{"formula": "ThGeTe", "sg": "No. 139", "xc": "r2SCAN+rVV10", "total magnetic moment per atom [μB/atom]": 0.00}
{"formula": "Ruddlesden-Popper Ba₂ZrS₄", "xc": "HSE", "calculated smallest direct gap [eV]": 1.56}
{"formula": "Na₂CaPt", "sg": "No. 63", "xc": "r²SCAN", "calculated energy band gap [eV]": 0.00}
{"formula": "Zr₄Cu₃", "sg": "No. 191", "xc": "linear response in PBEsol", "electron-phonon mass enhancement parameter λ": 1.98}
{"formula": "NbTeCl", "sg": "R3m", "case": "gap: HSE06, wavelength: 589, thickness: 500", "xc": "r2SCAN+rVV10 with independent particles and HSE06's gap", "polarization anisotropy of the absorption onset [eV]": 0.13, "optical absorption coefficient α at 589 nm [per μm]": 2.44, "theoretical maximum solar cell efficiency for a film 500 nm thick [%]": 14.4, "independent-particle electronic dielectric constant": 11.16}
{"formula": "KPaO₃", "sg": "No. 127", "xc": "r²SCAN", "total magnetic moment per atom [μB/atom]": 0.00}
{"formula": "C2Cl6", "sg": "R-3", "xc": "optB86b-vdW", "E_form [eV per atom]": -0.31}
{"formula": "ordered Ba₀.₅Ca₀.₅Au", "sg": "No. 59", "xc": "r²SCAN", "ρ_calc [g/cc]": 8.01, "formation energy with respect to competing phases [meV per atom]": 34, "atomization energy per atom [eV per atom]": 3.53, "D(E_F) [per eV per atom]": 0.56}
{"formula": "CrSi2-type tantalum digermanide", "xc": "r²SCAN", "E_form [eV per atom]": -0.20}
{"formula": "MgGa₂ZrN₄", "sg": "No. 160", "xc": "r2SCAN+rVV10", "total magnetic moment per atom [μB/atom]": 0.00}
{"formula": "Bi(C₂O₄)F", "sg": "No. 12", "xc": "r²SCAN", "high-frequency dielectric constant ε_∞": 3.17, "frequency of the lowest Γ-point optical mode [cm-1]": 74, "highest phonon frequency at Γ with the non-analytical term correction [cm-1]": 1738}
{"formula": "filled skutterudite CeFe4P12", "sg": "Im-3", "case": "temperature: 300", "xc": "GGA-PBEsol", "phonon ⟨Γ/ω⟩ at 300 K (PBEsol, BTE) [%]": 0.3, "4ph share of the total scattering rate of heat-carrying phonons in a PBEsol phonon BTE calculation at 300 K [%]": 3}
{"formula": "K3BaBiTe", "sg": "P-6m2", "xc": "r2SCAN+rVV10", "atomic volume [Å³/atom]": 38.5}
{"formula": "2H-LiNbS₂", "sg": "No. 194", "xc": "a calculation of effective masses (r2SCAN on HSE06's structure, without spin-orbit coupling)", "average hole effective mass [m_0]": 0.58, "electron density-of-states effective mass [m_0]": 1.94, "lightest principal electron mass [m_0]": 0.47, "electron effective mass in the heaviest direction [m_0]": 0.69, "CB to CB+1 separation ΔE at the CBM k-point [eV]": 0.75, "DOS effective mass m_d* for holes [m_0]": 0.57}
{"formula": "CsF3", "sg": "Cmcm", "xc": "r²SCAN", "calculated Kane parameter E_p for the transition across the lowest direct bandgap [eV]": 0.03}
{"formula": "bismuth(III) bromide", "sg": "No. 12", "xc": "r2SCAN+rVV10", "electron band mass [m_0]": 0.73}